crystal	symmetry	case	theory	remark	density of states within about 0.4 eV of the Fermi level [states/eV per atom]
RhPd3Te6	No. 146	substitutional Fe impurity at the Pd site (site 2 of 3), substitution level 1/12	r²SCAN	doubtful	0.482